Simulation summary

[PBEsol] interstitial F at the coincidence interface of Si-terminated CoSi2(111) with β-Si3N4(0001), 1 solute per 0.49 nm², 4:1 surface unit cell match, twist angle 0°, Si3N4 strain -1.2% and -1.2% (remark: not checked against measurements; an idealized interface, with no sites tried inside the Si3N4; depends on the coverage, as the cell is narrow): segregation energy from its most stable form, which pushes one Co off its site into an interstice, in bulk CoSi2 (negative if bound) (most stable site) = -1.68 eV